First-principles data

* KPtP [P2_13]: r²SCAN formation energy -0.76 eV/atom
* Tb2PdAg [Fm-3m]: PBE volume 23.1 Å³/atom